formula  system  theory  remark  soft-mode fraction of the ionic dielectric constant along b  relative contribution of the soft mode to the lattice dielectric constant along c
rock-salt MgO with 5 Be for Mg in 16 formula units  one quasi-random cell, stress-free, space group P1, pseudocubic axes a ≤ b ≤ c  r²SCAN+rVV10  this method missed its lab check  0.19  0.11